{"compound": "TiNiCu₂(010) slab", "space_group": "P2₁/m", "system": "7.5 Å thin film", "method": "SevenNet-0 (machine-learned potential)", "γ_surf [J m⁻²]": 1.45}
{"compound": "Sc₅ZrIn₄(101) slab", "space_group": "P4/mmm", "system": "9.7 Å thin film", "method": "DFT-PBEsol", "γ_surf [J m⁻²]": 1.46}
{"compound": "Cs₂PbCl₂Br₂(001) slab", "space_group": "I4/mmm", "system": "8.9 Å thin film", "method": "DFT-HSE06", "γ_surf [J m⁻²]": 0.08}
{"compound": "Sc₄RuCu₂Ga(101̄0) slab", "space_group": "R3̄m", "system": "6.6 Å thin film", "method": "DFT-r2SCAN", "γ_surf [J m⁻²]": 1.70}